sodium vanadium trioxide (NaVO3) in Pm | r²SCAN | ρ_calc: 3.47 g cm⁻³ | cohesive energy: 5.29 eV atom⁻¹; vs expt.: NaVO3 (β, metamunirite, Pnma): density 2.92 g/cm³ (calculated from unit cell, X-ray)
TaVTe in P4/nmm | r²SCAN+rVV10 | ρ_calc: 9.85 g cm⁻³ | cohesive energy: 5.42 eV atom⁻¹ | density of states at the Fermi level: 0.397 per eV per atom